First-principles data

Compound & System & Functional & Remark & Result \\
\hline
OH-terminated MgO(111) with a bridging OH density of 13.1 nm⁻² & Ti atom (bonded to 4 Cl, and to O of the surface) of intact adsorbed TiCl4, θ = 1.09 nm⁻² & r²SCAN ΔSCF on r²SCAN+rVV10 geometries & not checked against measurements; a bond of the surface opens; less sure, as electrons probably drifted into a level that the hole pulls down; less sure for a transition metal in a compound & Ti 2p3/2 binding energy shift relative to Ti bonded to 4 Cl in gas-phase TiCl4 -4.54 eV; final-state contribution to the Ti 2p3/2 core-level shift relative to Ti bonded to 4 Cl in gas-phase TiCl4 -1.07 eV \\
clean C54-TiSi2(001) & surface Ti atom (bonded to 8 Si, and to F of the adsorbate; 0.1 Å above the adsorbate-free surface's top heavy atom) beside reacted WF6 (split into F4W (on Si and Ti), F (on Si and Ti) and F (on Ti)), θ = 0.64 nm⁻² & PBEsol ΔSCF on r²SCAN+rVV10 geometries & its lab check passed, but had no case like this; the thin slab distorts; the surface is metastable, as it has a lower form; other products may be lower & titanium 2p3/2 core-electron binding energy shift (ΔCEBE) from the same level in the substrate 0.75 eV \\
TiN(100) (clean surface) & surface Ti atom (bonded to 5 N, and to N of the adsorbate; 0.1 Å below the adsorbate-free surface's top heavy atom; one of 2 alike) beside intact adsorbed SiH(NMe2)3, θ = 0.86 nm⁻² & PBEsol ΔSCF on r²SCAN+rVV10 geometries & its lab check passed, but had no case like this & titanium 2p3/2 core-electron binding energy shift (ΔCEBE) from the same level in the substrate -0.01 eV \\
OH-terminated anatase TiO2(001) (4.7 terminal OH nm⁻²) & surface Ti atom (bonded to 5 O, and to O of the adsorbate; 1.5 Å below the adsorbate-free surface's top heavy atom) beside the adsorbed product of the step O-H* + MoO2Cl2 → O-MoO2Cl* + HCl, θ = 0.78 nm⁻² & HSE06 ΔSCF on r²SCAN+rVV10 geometries & its lab check passed, but had no case like this; the real surface's full reconstruction is left out; the product may have lower forms; less sure for a transition metal in a compound & titanium 2p3/2 core-electron binding energy shift (ΔCEBE) from the same level in the substrate -0.19 eV \\
hydroxylated α-Al2O3(0001) surface with 15.3 bridging OH groups per nm² & Ti atom (in Cl3Ti; bonded to 3 Cl, and to 3 O of the surface) of the adsorbed product of the step O-H* + TiCl4 → O-TiCl3* + HCl, θ = 0.73 nm⁻² & PBEsol ΔSCF on r²SCAN+rVV10 geometries & not checked against measurements; the product may have lower forms; less sure, as electrons probably drifted into a level that the hole pulls down; less sure for a transition metal in a compound & Ti 2p3/2 binding energy shift relative to Ti bonded to 4 Cl in gas-phase TiCl4 -3.01 eV \\
hydroxylated monoclinic HfO2 (-111) facet with 2.3 terminal OH and 2.3 μ-OH groups per nm² & Ti atom (in Cl3Ti; bonded to 3 Cl, and to 2 O of the surface) of the adsorbed product of the step O-H* + TiCl4 → O-TiCl3* + HCl, θ = 0.76 nm⁻² & HSE06 ΔSCF on r²SCAN+rVV10 geometries & not checked against measurements; the product may have lower forms; less sure, as electrons probably drifted into a level that the hole pulls down; less sure for a transition metal in a compound & Ti 2p3/2 binding energy shift relative to Ti bonded to 4 Cl in gas-phase TiCl4 -2.19 eV \\
NH2/NH-terminated β-Si3N4(0001) with 6.0 NH2 nm⁻² and 6.0 NH nm⁻² & Ti atom (bonded to 4 O, and to N of the surface) of intact adsorbed Ti(OiPr)4, θ = 0.67 nm⁻² & PBEsol ΔSCF on r²SCAN+rVV10 geometries & not checked against measurements; less sure, as electrons probably drifted into a level that the hole pulls down; less sure for a transition metal in a compound & core-level Ti 2p3/2 binding-energy shift (relative to Ti bonded to 4 O in gaseous Ti(OiPr)4) -1.13 eV \\
NiAl(110) (clean surface) & Ti atom (in I3Ti; bonded to 3 I, and to Ni of the surface) of reacted TiI4 (split into I3Ti (on Ni) and I (on Al and Ni)), θ = 1.08 nm⁻² & PBEsol ΔSCF on r²SCAN+rVV10 geometries & not checked against measurements; other products may be lower; less sure for a transition metal in a compound & core-level Ti 2p3/2 binding-energy shift (relative to Ti bonded to 4 I in gaseous titanium tetraiodide, after adding the adsorbate-free surface's work function) -3.21 eV \\
gaseous titanium tetrafluoride (TiF4) & Ti atom (bonded to 4 F), isolated molecule & PBEsol ΔSCF on r²SCAN+rVV10 geometries & less sure for a transition metal in a compound & Ti 2p3/2 binding energy shift relative to Ti bonded to 4 Cl in gas-phase TiCl4 2.39 eV \\
pristine Mo(110) & Ti atom (in ClTi; bonded to Cl, and to 4 Mo of the surface) of the adsorbed product of the step TiCl2* → TiCl* + Cl* (earlier: TiCl4 dissociates at its bond to Cl, then the fragment gives Cl to the face), θ = 0.89 nm⁻² & RPBE ΔSCF on r²SCAN+rVV10 geometries & not checked against measurements; the product may have lower forms; less sure for a transition metal in a compound & EB(Ti 2p3/2) + Φ(adsorbate-free surface) − EB(Ti 2p3/2 of Ti bonded to 4 Cl in gas-phase TiCl4) -6.29 eV \\
gaseous tetramethoxotitanium (Ti(OMe)4) & Ti atom (bonded to 4 O), free gas-phase molecule & HSE06 ΔSCF on r²SCAN+rVV10 geometries & less sure for a transition metal in a compound & Ti 2p3/2 binding energy shift relative to Ti bonded to 4 Cl in gas-phase TiCl4 -2.13 eV \\
pristine Ru(0001) & Ti atom (in I3Ti; bonded to 3 I, and to 3 Ru of the surface) of reacted TiI4 (split into I3Ti (on Ru) and I (on Ru)), θ = 0.99 nm⁻² & PBEsol ΔSCF on r²SCAN+rVV10 geometries & not checked against measurements; other products may be lower; less sure for a transition metal in a compound & core-level Ti 2p3/2 binding-energy shift (relative to Ti bonded to 4 I in gaseous titanium tetraiodide, after adding the adsorbate-free surface's work function) -3.54 eV \\
gaseous (cyclopentadienyl)tris(dimethylamido)titanium (TiCp(NMe2)3) & Ti atom (bonded to 3 N and 5 C), free gas-phase molecule & r²SCAN ΔSCF on r²SCAN+rVV10 geometries & less sure for a transition metal in a compound & Ti 2p3/2 binding energy shift relative to Ti bonded to 4 Cl in gas-phase TiCl4 -4.24 eV; Ti 2p3/2 BE shift, initial-state part (reference: Ti bonded to 4 Cl in gas-phase TiCl4) -3.49 eV; final-state contribution to the Ti 2p3/2 core-level shift relative to Ti bonded to 4 Cl in gas-phase TiCl4 -0.75 eV \\